First-principles data

Within PBEsol, orthorhombic Ti2Ru3Al (Cmmm) is found to have a phonon-limited resistivity at 300 K of 13.0 μΩ cm.
orthorhombic Hf2Nb2CN2 (Imm2) was studied in PBEsol, where its phonon-limited resistivity at 300 K equals 34.8 μΩ cm.
tetragonal ScTiCu4In2 (P4/mmm) was studied in PBEsol, where its phonon-limited resistivity at 300 K equals 15.3 μΩ cm.
Within PBEsol, PdGa (P213) (on the lattice of PdAl) is found to have a phonon-limited resistivity at 300 K of 13.3 μΩ cm.
trigonal Ba2Au (P-3m1) was studied in PBEsol, where its phonon-limited resistivity at 300 K equals 32.2 μΩ cm.
hexagonal HfVCS (P-6m2) was studied in r²SCAN, where its phonon-limited resistivity at 300 K equals 65.1 μΩ cm.
cubic CoAlSi (F-43m) was studied in r²SCAN, where its phonon-limited resistivity at 300 K equals 17.9 μΩ cm.
beta-Sn (I4_1/amd) was studied in r²SCAN, where its phonon-limited resistivity at 300 K equals 11.2 μΩ cm. In the lab, it shows a resistivity of 11 μΩ cm (white, 298 K).
Within PBEsol, HfNi6Al (P-6m2) (on the lattice of HfNi6Sn) is found to have a phonon-limited resistivity at 300 K of 31.5 μΩ cm.
orthorhombic Nb2NiSi2 (Immm) was studied in r²SCAN, where its phonon-limited resistivity at 300 K equals 25.4 μΩ cm.
Ti3C2Si MAX phase was studied in r²SCAN, where its phonon-limited resistivity at 300 K equals 19.0 μΩ cm. In experiments on it, the resistivity is 22 μΩ cm.
Within PBEsol, rhombohedral Sr2PdAl (R3m) is found to have a phonon-limited resistivity at 300 K of 28.1 μΩ cm.
Within PBEsol, hexagonal ZrTaNb4N6 (P-6m2) is found to have a phonon-limited resistivity at 300 K of 24.3 μΩ cm.
tetragonal TaNbRu6 (P4/mmm) was studied in r²SCAN, where its phonon-limited resistivity at 300 K equals 13.9 μΩ cm.
Within PBEsol, Sc2GeTe (R3m) is found to have a phonon-limited resistivity at 300 K of 32.5 μΩ cm.
hexagonal V2Cu3Ir3 (P-6m2) (at the lattice parameters of V2Ru3Ir3) was studied in PBEsol, where its phonon-limited resistivity at 300 K equals 44.6 μΩ cm.
hexagonal PdAg3 (P6_3/mmc) was studied in r²SCAN, where its phonon-limited resistivity at 300 K equals 2.0 μΩ cm.
Within r²SCAN, tetragonal MoCuZn2 (P4/mmm) (remark: doubtful: the k-mesh, or the interpolation on it, may be too coarse) is found to have a phonon-limited resistivity at 300 K of 8.7 μΩ cm.
cubic K2SnNbO6 (Fm-3m) was studied in PBEsol (remark: doubtful), where its phonon-limited resistivity at 300 K equals 32.3 μΩ cm.
Within r²SCAN, tetragonal TaZnGaGe (I-4m2) is found to have a phonon-limited resistivity at 300 K of 42.9 μΩ cm.
trigonal Ta2Ru (P-3m1) was studied in PBEsol, where its phonon-limited resistivity at 300 K equals 12.9 μΩ cm.
tetragonal Y3PdAg2 (P4/mmm) was studied in r²SCAN, where its phonon-limited resistivity at 300 K equals 20.5 μΩ cm.
tetragonal ZnIn2 (I4/mcm) (at the lattice parameters of AgIn2) was studied in PBEsol, where its phonon-limited resistivity at 300 K equals 10.4 μΩ cm.
Within r²SCAN, trigonal Mg3AgCu2 (P-3m1) is found to have a phonon-limited resistivity at 300 K of 4.2 μΩ cm.